Computed values

1. a free-standing (001) film of 6 cation layers cut from brookite (Pbca) TiO2, indexed on a 9.2 × 5.4 × 5.1 Å cell, with 1 H2O taken up on each face per 50 Å² cell: one-shot HSE06 on r²SCAN+rVV10 orbitals and geometries (remark: not checked against measurements; sensitive to the arrangement of H; one-shot gaps come out too wide in this compound; the k-mesh can miss a band edge) mean electron affinity χ of the two faces, referenced to the bulk conduction band minimum 4.02 eV